Sr2Ir2Ga3 (C2/m) / r²SCAN / ω_p: 3.17 eV / root-mean-square Fermi velocity: 4.46 ×10⁵ m/s / bulk resistivity × electron mean free path: 23.5 ×10⁻¹⁶ Ω m² / ħω_p,min: 2.46 eV / max. plasma freq.: 3.90 eV / ρ_0λ along the best axis: 16.9 ×10⁻¹⁶ Ω m²
Ba₂Ag₃InSn₄ (P-4m2) / r²SCAN / ω_p: 4.01 eV / root-mean-square Fermi velocity: 6.48 ×10⁵ m/s / bulk resistivity × electron mean free path: 21.9 ×10⁻¹⁶ Ω m² / ħω_p,min: 2.38 eV / max. plasma freq.: 4.61 eV / ρ_0λ along the best axis: 17.1 ×10⁻¹⁶ Ω m²
LaRu₂SbN (Cmcm) / r²SCAN / ω_p: 3.10 eV / root-mean-square Fermi velocity: 4.48 ×10⁵ m/s / bulk resistivity × electron mean free path: 24.3 ×10⁻¹⁶ Ω m² / ħω_p,min: 2.61 eV / max. plasma freq.: 3.59 eV / ρ_0λ along the best axis: 19.1 ×10⁻¹⁶ Ω m²
SrAu₄ZnIn (I-4m2) / r²SCAN / ω_p: 5.44 eV / root-mean-square Fermi velocity: 8.50 ×10⁵ m/s / bulk resistivity × electron mean free path: 15.4 ×10⁻¹⁶ Ω m² / ħω_p,min: 5.36 eV / max. plasma freq.: 5.61 eV / ρ_0λ along the best axis: 15.1 ×10⁻¹⁶ Ω m²
Ba₂Pt₆SnP (C2/m) / r²SCAN / ω_p: 3.38 eV / root-mean-square Fermi velocity: 5.48 ×10⁵ m/s / bulk resistivity × electron mean free path: 25.4 ×10⁻¹⁶ Ω m² / ħω_p,min: 2.48 eV / max. plasma freq.: 3.80 eV / ρ_0λ along the best axis: 20.3 ×10⁻¹⁶ Ω m²
La₆MgZn₃ (P2₁/m) / r²SCAN / ω_p: 1.73 eV / root-mean-square Fermi velocity: 1.85 ×10⁵ m/s / bulk resistivity × electron mean free path: 33.3 ×10⁻¹⁶ Ω m² / ħω_p,min: 1.57 eV / max. plasma freq.: 1.81 eV / ρ_0λ along the best axis: 30.2 ×10⁻¹⁶ Ω m²
Ba₂AgZn₃Sn₄ (P-4m2) / r²SCAN / ω_p: 3.71 eV / root-mean-square Fermi velocity: 7.05 ×10⁵ m/s / bulk resistivity × electron mean free path: 26.7 ×10⁻¹⁶ Ω m² / ħω_p,min: 3.14 eV / max. plasma freq.: 3.96 eV / ρ_0λ along the best axis: 23.4 ×10⁻¹⁶ Ω m²
Mo₅GeB₂ (I4/mcm) / r²SCAN / ω_p: 4.73 eV / root-mean-square Fermi velocity: 4.27 ×10⁵ m/s / bulk resistivity × electron mean free path: 10.0 ×10⁻¹⁶ Ω m² / ħω_p,min: 4.67 eV / max. plasma freq.: 4.84 eV / ρ_0λ along the best axis: 9.21 ×10⁻¹⁶ Ω m²
Ti₂Pd₉Al (P4/mmm) / r²SCAN / ω_p: 2.63 eV / root-mean-square Fermi velocity: 3.28 ×10⁵ m/s / bulk resistivity × electron mean free path: 27.8 ×10⁻¹⁶ Ω m² / ħω_p,min: 2.20 eV / max. plasma freq.: 2.82 eV / ρ_0λ along the best axis: 25.5 ×10⁻¹⁶ Ω m²
Ba₃Pd₇Al₂ (R-3m) / r²SCAN / ω_p: 3.15 eV / root-mean-square Fermi velocity: 4.65 ×10⁵ m/s / bulk resistivity × electron mean free path: 24.4 ×10⁻¹⁶ Ω m² / ħω_p,min: 2.64 eV / max. plasma freq.: 3.98 eV / ρ_0λ along the best axis: 16.1 ×10⁻¹⁶ Ω m²
Cu₂RhGa (F-43m) / r²SCAN / ω_p: 7.04 eV / root-mean-square Fermi velocity: 7.30 ×10⁵ m/s / bulk resistivity × electron mean free path: 7.93 ×10⁻¹⁶ Ω m²
Mg2AlTi3S8 (R-3m) / r²SCAN / ω_p: 0.36 eV / root-mean-square Fermi velocity: 0.79 ×10⁵ m/s / bulk resistivity × electron mean free path: 327 ×10⁻¹⁶ Ω m² / ħω_p,min: 0.27 eV / max. plasma freq.: 0.40 eV / ρ_0λ along the best axis: 274 ×10⁻¹⁶ Ω m²
TiRuPt (Amm2) / r²SCAN / ω_p: 4.39 eV / root-mean-square Fermi velocity: 3.90 ×10⁵ m/s / bulk resistivity × electron mean free path: 10.6 ×10⁻¹⁶ Ω m² / ħω_p,min: 3.09 eV / max. plasma freq.: 5.35 eV / ρ_0λ along the best axis: 7.40 ×10⁻¹⁶ Ω m²
Ag4ZnSn (P4/mmm) / r²SCAN / ω_p: 7.33 eV / root-mean-square Fermi velocity: 12.2 ×10⁵ m/s / bulk resistivity × electron mean free path: 11.7 ×10⁻¹⁶ Ω m² / ħω_p,min: 6.60 eV / max. plasma freq.: 7.67 eV / ρ_0λ along the best axis: 10.6 ×10⁻¹⁶ Ω m²
Eu₂CdAs₂ (Cmc2₁) / r²SCAN+rVV10 / ω_p: 0.62 eV / root-mean-square Fermi velocity: 2.35 ×10⁵ m/s / bulk resistivity × electron mean free path: 343 ×10⁻¹⁶ Ω m² / ħω_p,min: 0.34 eV / max. plasma freq.: 0.95 eV / ρ_0λ along the best axis: 165 ×10⁻¹⁶ Ω m²
La₆Pt₁₃Zn₄ (Im-3m) / r²SCAN / ω_p: 2.63 eV / root-mean-square Fermi velocity: 3.67 ×10⁵ m/s / bulk resistivity × electron mean free path: 29.4 ×10⁻¹⁶ Ω m²
Ni₂SeS (Cmm2) / r²SCAN / ω_p: 3.49 eV / root-mean-square Fermi velocity: 2.76 ×10⁵ m/s / bulk resistivity × electron mean free path: 12.1 ×10⁻¹⁶ Ω m² / ħω_p,min: 3.38 eV / max. plasma freq.: 3.69 eV / ρ_0λ along the best axis: 10.8 ×10⁻¹⁶ Ω m²
TiPd₉Te₂ (P4/mmm) / r²SCAN / ω_p: 3.08 eV / root-mean-square Fermi velocity: 2.97 ×10⁵ m/s / bulk resistivity × electron mean free path: 16.8 ×10⁻¹⁶ Ω m² / ħω_p,min: 2.41 eV / max. plasma freq.: 3.37 eV / ρ_0λ along the best axis: 14.4 ×10⁻¹⁶ Ω m²
Cu₄Au₅Zn (P4/mmm) / r²SCAN / ω_p: 8.15 eV / root-mean-square Fermi velocity: 11.5 ×10⁵ m/s / bulk resistivity × electron mean free path: 8.80 ×10⁻¹⁶ Ω m² / ħω_p,min: 7.94 eV / max. plasma freq.: 8.25 eV / ρ_0λ along the best axis: 8.24 ×10⁻¹⁶ Ω m²
Ca2PdZn2 (C2/c) / r²SCAN / ω_p: 3.53 eV / root-mean-square Fermi velocity: 4.63 ×10⁵ m/s / bulk resistivity × electron mean free path: 20.6 ×10⁻¹⁶ Ω m² / ħω_p,min: 3.18 eV / max. plasma freq.: 3.94 eV / ρ_0λ along the best axis: 18.4 ×10⁻¹⁶ Ω m²
CrIr₅P (P4/mmm) / r²SCAN / ω_p: 5.03 eV / root-mean-square Fermi velocity: 5.07 ×10⁵ m/s / bulk resistivity × electron mean free path: 10.8 ×10⁻¹⁶ Ω m² / ħω_p,min: 4.59 eV / max. plasma freq.: 5.23 eV / ρ_0λ along the best axis: 9.91 ×10⁻¹⁶ Ω m²
LaCo₂SbAs (P4/nmm) / r²SCAN / ω_p: 3.62 eV / root-mean-square Fermi velocity: 4.78 ×10⁵ m/s / bulk resistivity × electron mean free path: 18.9 ×10⁻¹⁶ Ω m² / ħω_p,min: 1.99 eV / max. plasma freq.: 4.21 eV / ρ_0λ along the best axis: 13.9 ×10⁻¹⁶ Ω m²
La₂YRh (Cmcm) / r²SCAN / ω_p: 2.70 eV / root-mean-square Fermi velocity: 2.98 ×10⁵ m/s / bulk resistivity × electron mean free path: 21.6 ×10⁻¹⁶ Ω m² / ħω_p,min: 2.08 eV / max. plasma freq.: 3.42 eV / ρ_0λ along the best axis: 14.3 ×10⁻¹⁶ Ω m²
CuAgIn₂ (Imm2) / r²SCAN / ω_p: 7.16 eV / root-mean-square Fermi velocity: 11.7 ×10⁵ m/s / bulk resistivity × electron mean free path: 11.7 ×10⁻¹⁶ Ω m² / ħω_p,min: 6.95 eV / max. plasma freq.: 7.38 eV / ρ_0λ along the best axis: 11.0 ×10⁻¹⁶ Ω m²